r2SCAN shifted to the HSE06 gap run on LiCmO2 (P21/c) finished: refractive index at 589 nm (at 23° from c) = 2.09, refractive index at 589 nm (at 11° from a) = 2.10, refractive index at 589 nm (along b) = 2.11